DFT results

the (30$\bar{3}$1)[1$\bar{2}$10] symmetrical tilt boundary in hexagonal close-packed hafnium was studied in r²SCAN, where its shortest Hf-Hf distance equals 2.78 Å.